formula	symmetry	case	theory	remark	result
VSe2	R-3m	on the lattice of TaSe2	rVV10	without LO-TO splitting	highest Γ-point phonon frequency 276 cm-1
Ca₃STe₂	I4/mmm	-	PBEsol	doubtful	electron effective mass m* 0.34 m₀
Rb₂HfBrI₅	I4mm	-	PET-MAD-S 1.6 (machine-learned potential)	without LO-TO splitting	highest Γ-point phonon frequency 195 cm-1
CdBeZn2S4	P3m1	+6.75% shear strain between [1-100] and [0001]	PBEsol	without LO-TO splitting	highest Γ-point phonon frequency 583 cm-1
Ti₂Rh₂Co₃Ni	Fmmm	under uniaxial strain of +2.4% in the [001] direction	r²SCAN	-	a-axis lattice constant 7.155 angstrom; b 7.271 angstrom; c-axis lattice parameter 7.540 angstrom; volumetric mass density 9.095 g/cc; average nearest-neighbor distance 2.550 angstrom; min. Co–1NN distance 2.550 angstrom
SrNb₂Ir₂	I4/mmm	-	vdW-DF3-opt2	-	mean atomic volume 21.1 Å³ per atom
WMo₂C₃	Amm2	-	PET-OMat-S (machine-learned potential)	-	bulk modulus B 355 GPa
AgNCO	P21/m	+2% biaxial strain in the (001) plane, other dimensions held	HISS	-	calculated direct band gap 5.338 eV
HfSiC₂	P6₃mc	under an applied pressure of 5 GPa	PBEsol	without LO-TO splitting	highest Γ-point phonon frequency 864 cm-1
Nb₂AuC	P6₃/mmc	-	PET-OMAD-S (machine-learned potential)	-	mean atomic volume 14.6 Å³ per atom
Cu2InGaS4	I-4	-	PBEsol	without LO-TO splitting	highest Γ-point phonon frequency 402 cm-1
HfMoS₃Te	P3m1	-	MS2	doubtful: it includes the strain energy of another functional's geometry	ΔEf -0.87 eV atom⁻¹
CaSc₂Au₃	P4/mmm	-	LDA	-	mean atomic volume 19.5 Å³ per atom
Rb₂AuBr	R3̄m	-	PBEsol	-	electron effective mass m* 0.38 m₀
L12 NbCo3	Pm-3m	-	HSEsol	-	mean atomic volume 11.2 Å³ per atom
ZnNi₂Cu₃	P6/mmm	in the MgNi₂Cu₃ lattice	r²SCAN	-	average nearest-neighbor distance 2.449 angstrom; average of the 6 shortest interatomic distances from the Zn site 2.734 angstrom